Task: estimate the PBEsol result for Sc$_3$TiNi$_2$ [P4/mmm, No. 123].
Answer: average volume per atom 17 Å^3/atom